DFT results

WMoS2Te2 (P-3m1)
functional: HSE06
theoretical highest occupied to lowest unoccupied eigenvalue gap: 0.065 eV

FeSi-type RuSi (P213), Nb substituting for Ru, 1 in 16
functional: PBEsol
theoretical highest occupied to lowest unoccupied eigenvalue gap: 0.000 eV

SrIn₂N₂ (P6₃/mmc), point defect In_Sr[0], 40-atom cell
functional: r2SCAN
theoretical highest occupied to lowest unoccupied eigenvalue gap: 0.000 eV

GaAl₅As₄Sb₂ (P3m1), point defect Zn_Al (site 2 of 5), 1 in 20
functional: HSE06
theoretical highest occupied to lowest unoccupied eigenvalue gap: 0.000 eV

ordered InP₀.₅As₀.₃₇₅Sb₀.₁₂₅ (P3m1), point defect V_In[0] (site 1 of 8), 48-atom cell
functional: OFR2
theoretical highest occupied to lowest unoccupied eigenvalue gap: 0.000 eV

ordered Ga₀.₇₅Al₀.₂₅P₀.₈₇₅Sb₀.₁₂₅ (P1), point defect V_P[0] (site 5 of 7), 32-atom cell
functional: DD-RSH-CAM
remark: doubtful: the run may have ended in a false, metastable or unconverged electronic or spin state
theoretical highest occupied to lowest unoccupied eigenvalue gap: 0.000 eV
cell spin magnetic moment: 0.500 μ_B
maximum local spin moment: 0.087 μ_B

KIBr₂ (R-3m), point defect Te_Br, 1 in 14
functional: PBEsol+D3(BJ)
remark: doubtful: the run may have ended in a false, metastable or unconverged electronic or spin state
theoretical highest occupied to lowest unoccupied eigenvalue gap: 0.000 eV

ordered Zr₀.₅Ti₁.₅CSe (P3m1)
functional: HSE06
theoretical highest occupied to lowest unoccupied eigenvalue gap: 0.000 eV

CdHg4Se3Te2 (C2), Cl substituting for Se (site 1 of 3), 1 in 9
functional: HSE06
theoretical highest occupied to lowest unoccupied eigenvalue gap: 0.000 eV

InAl₂BAs₄ (R3m), point defect V_B[0], 32-atom cell
functional: HSE06
theoretical highest occupied to lowest unoccupied eigenvalue gap: 0.000 eV

Mo4S2Se3Te3 (P1), Cl substituting for Te (site 3 of 3), 1 in 6
functional: HSE06+D3(BJ)
remark: doubtful: a missing or small moment may come from starting with too little spin, or none
theoretical highest occupied to lowest unoccupied eigenvalue gap: 0.000 eV

SrFeO₆I (P312), point defect V_O[0], 27-atom cell
functional: r2SCAN
remark: not the ground state
theoretical highest occupied to lowest unoccupied eigenvalue gap: 1.118 eV

Ba₄SrAu (P2₁/m)
functional: r²SCAN+D3(BJ)-ATM
theoretical highest occupied to lowest unoccupied eigenvalue gap: 0.000 eV

pyrite-type PdN₂
functional: TM
theoretical highest occupied to lowest unoccupied eigenvalue gap: 0.039 eV

CsNaCuP (P2₁/m), point defect Sn_P, 1 in 8
functional: HSE06
theoretical highest occupied to lowest unoccupied eigenvalue gap: 0.572 eV
cell spin magnetic moment: 1 μ_B
maximum local spin moment: 0.157 μ_B

Ba₆Ni₅O₁₅ (R32), point defect Pd_Ni (site 2 of 3), 1 in 5
functional: PBEsol
theoretical highest occupied to lowest unoccupied eigenvalue gap: 0.000 eV

BaCaZnSb2 (Cmc21), neutral Zn-on-Ca antisite, 30-atom cell
functional: PBEsol
theoretical highest occupied to lowest unoccupied eigenvalue gap: 0.000 eV

SnGe7Se7Te (Pmm2), neutral Se vacancy (site 1 of 5), 32-atom cell
functional: HISS
theoretical highest occupied to lowest unoccupied eigenvalue gap: 0.000 eV

GaS (R-3m), point defect W_Ga, 1 in 14
functional: HSE06+D3(BJ)
theoretical highest occupied to lowest unoccupied eigenvalue gap: 0.879 eV
cell spin magnetic moment: 1 μ_B
maximum local spin moment: 0.695 μ_B

TiSnSSe₃ (P3m1), point defect V_Sn[0] (next to 3 S and 3 Se), 36-atom cell
functional: r²SCAN+D3(BJ)
theoretical highest occupied to lowest unoccupied eigenvalue gap: 0.141 eV

monazite-type LaCrO₄, point defect N_O (site 1 of 4), 1 in 16
functional: HSE06
theoretical highest occupied to lowest unoccupied eigenvalue gap: 2.303 eV
cell spin magnetic moment: 3 μ_B
maximum local spin moment: 0.821 μ_B

Sc₆ZnGeN₈ (P-42m), point defect C_N (next to 1 Ge and 3 Sc), 1 in 16
functional: r2SCAN
theoretical highest occupied to lowest unoccupied eigenvalue gap: 0.929 eV

Te2Br (Pnma), Sb substituting for Te (site 1 of 4), 1 in 32
functional: HSE06+D3(BJ)
theoretical highest occupied to lowest unoccupied eigenvalue gap: 0.000 eV

ZrRh3B (Pm-3m), Cu substituting for Rh, 1 in 24
functional: r²SCAN+rVV10
theoretical highest occupied to lowest unoccupied eigenvalue gap: 0.000 eV

ZnTe, vanadium on the zinc site, 1 in 16
functional: HSE06
theoretical highest occupied to lowest unoccupied eigenvalue gap: 1.221 eV
cell spin magnetic moment: 3 μ_B
maximum local spin moment: 2.618 μ_B

Ga4Al3N5P2 (Cm), Si substituting for Ga (site 3 of 4), 1 in 8
functional: r2SCAN
theoretical highest occupied to lowest unoccupied eigenvalue gap: 0.000 eV

LaCu₄Ga (F-43m), point defect Zn_Cu, 1 in 16
functional: optPBE-vdW
theoretical highest occupied to lowest unoccupied eigenvalue gap: 0.000 eV

Sb₂Se (P-3m1), point defect V_Se[0] (6-fold site), 36-atom cell
functional: SOGGA
theoretical highest occupied to lowest unoccupied eigenvalue gap: 0.000 eV

Sr₂SnO₄ (No. 138), rhenium substitutional on tin, 1 in every 4 substituted
functional: HSEsol
theoretical highest occupied to lowest unoccupied eigenvalue gap: 2.290 eV
cell spin magnetic moment: 3 μ_B
maximum local spin moment: 1.677 μ_B

ordered Ge₂.₇₅Si₀.₂₅C (Pm)
functional: HSE06
theoretical highest occupied to lowest unoccupied eigenvalue gap: 0.000 eV

orthorhombic CuGeO₃
functional: N12
remark: not the ground state
theoretical highest occupied to lowest unoccupied eigenvalue gap: 0.000 eV

HfPtSi (Pnma), point defect Sn_Si, 1 in 8
functional: HSE06
theoretical highest occupied to lowest unoccupied eigenvalue gap: 0.000 eV